Calculated properties

orthorhombic VGeSi (space group Fdd2), -0.75% uniaxial strain parallel to [100] | r2SCAN | longest distance from Ge to its first shell of neighbours: 2.804 Å | mean transverse strain: 0.137 %
orthorhombic GeSi₃ (space group Pmn2₁), under biaxial strain of +1.5% in the (001) plane | PBEsol | longest distance from Ge to its first shell of neighbours: 2.418 Å | strain normal to the (001) plane: -1.190 %
monoclinic GeSi₅N₈ (space group Pm), under biaxial strain of -2.25% in the (100) plane | LDA | longest distance from Ge to its first shell of neighbours: 1.818 Å | strain normal to the (100) plane: 1.746 %
SnGeC2 (space group Cm), +1% biaxial strain in the (001) plane | r2SCAN | longest distance from Ge to its first shell of neighbours: 2.027 Å | strain normal to the (001) plane: -0.268 %
monoclinic W₃GeSi₅ (space group Cm), under biaxial strain of -1% in the (010) plane | PBEsol | longest distance from Ge to its first shell of neighbours: 2.643 Å | strain normal to the (010) plane: 0.364 %
monoclinic GeSi₂O₆ (space group C2), under biaxial strain of -0.8% in the (001) plane | PBEsol | longest distance from Ge to its first shell of neighbours: 1.743 Å | strain normal to the (001) plane: 0.280 %
PtNiGe2 (space group Pmn21) | PBE | longest distance from Ge to its first shell of neighbours: 2.636 Å
monoclinic GeSi₂N₄ (space group P2₁/m), +2% uniaxial strain parallel to [010] | PBEsol | longest distance from Ge to its first shell of neighbours: 1.852 Å | mean transverse strain: -0.392 %
monoclinic Ni₃GeSi₂ (space group P2₁/m), under biaxial strain of +2% in the (001) plane | PBEsol | longest distance from Ge to its first shell of neighbours: 2.751 Å | strain normal to the (001) plane: -2.275 %
perovskite MgGeO3 (space group Pnma) | PBEsol | longest distance from Ge to its first shell of neighbours: 1.932 Å
monoclinic SnGe₃Te₄ (space group Cm), under biaxial strain of -0.5% in the (001) plane | r2SCAN | longest distance from Ge to its first shell of neighbours: 3.328 Å
monoclinic CoPt₃Ge₄ (space group Pm), under biaxial strain of +0.75% in the (001) plane | PBE | longest distance from Ge to its first shell of neighbours: 2.927 Å | strain normal to the (001) plane: -0.780 %
Ca6SiGeO2 (space group Imm2), +0.8% uniaxial strain along [100] | PBE | longest distance from Ge to its first shell of neighbours: 3.634 Å | mean transverse strain: -0.136 %
monoclinic GeSi₃O₈ (space group C2), under biaxial strain of -2.4% in the (100) plane | PBEsol | longest distance from Ge to its first shell of neighbours: 1.743 Å | strain normal to the (100) plane: 0.140 %
MnP-type RhGe | PBE | longest distance from Ge to its first shell of neighbours: 2.896 Å
monoclinic GeSi₁₃ (space group Cm), under biaxial strain of -3% in the (001) plane | PBEsol | longest distance from Ge to its first shell of neighbours: 2.381 Å | strain normal to the (001) plane: 2.054 %